Calculated properties

When magnesium gallium selenide (MgGa2Se4) (I-4, tetragonal) is calculated with GGA-PBE, the density ρ is 4.31 g/cm3, the energy relative to competing phases is -14 meV/atom and the cohesive energy (E_coh) is 3.26 eV per atom.
When B2C8Hf4Nb5 (R-3m, rhombohedral) is calculated with r²SCAN, the density ρ is 9.94 g/cm3, the energy relative to competing phases is -1 meV/atom, the cohesive energy (E_coh) is 7.76 eV per atom and the DOS(EF) is 0.28 per eV per atom.
We ran r2SCAN+D3 on Bi2Eu2S5 (P-3m1, trigonal) and found that its density ρ is 6.31 g/cm3 and its DOS(EF) is 0.18 per eV per atom.
When scandium zirconate (Sc4Zr3O12) (R3, rhombohedral) is calculated with GGA-PBE, the density ρ is 4.76 g/cm3, the energy relative to competing phases is 15 meV/atom and the cohesive energy (E_coh) is 7.29 eV per atom.
We ran r2SCAN+D4 on AgBiP2Se6 (R-3, rhombohedral) and found that its density ρ is 5.46 g/cm3 and its energy relative to competing phases is -18 meV/atom.
When AsF8Mn (C2, monoclinic) is calculated with r2SCAN+U+rVV10, the density ρ is 3.93 g/cm3 and the energy relative to competing phases is 62 meV/atom.
We ran r²SCAN on NaLaTa2O7 (I-4m2) and found that its density ρ is 6.54 g/cm3, its energy relative to competing phases is 58 meV/atom and its cohesive energy (E_coh) is 6.89 eV per atom.
When Cs2GdYCl6 (Fm-3m) is calculated with r²SCAN, the density ρ is 3.83 g/cm3, the energy relative to competing phases is 131 meV/atom, the cohesive energy (E_coh) is 3.98 eV per atom and the DOS(EF) is 0.47 per eV per atom.
When La3Ru (Pnma, orthorhombic) is calculated with r²SCAN, the density ρ is 6.90 g/cm3, the cohesive energy (E_coh) is 4.77 eV per atom and the DOS(EF) is 1.04 per eV per atom.
When Ca3CoTc4O12 (Pm) is calculated with r2SCAN+U, the density ρ is 5.61 g/cm3 and the energy relative to competing phases is 26 meV/atom.
When Bi2MnGaO6 (P1) is calculated with r2SCAN+U+rVV10, the density ρ is 8.70 g/cm3 and the energy relative to competing phases is 32 meV/atom.
When aluminum tribromide (AlBr3) (P2_1/c, monoclinic) is calculated with r2SCAN+D4, the density ρ is 3.33 g/cm3. Experiment gives it a density of 3.2 g/cm³ (given as relative density).